## Al$_8$Cu$_2$IrPt [P422]
WC results
remark: doubtful: it includes the strain energy of another functional's geometry
energy of mixing ΔE$_{mix}$ (reference states: PtCuAl$_4$ and IrCuAl$_4$, both in space group I422): -1.741 meV atom⁻¹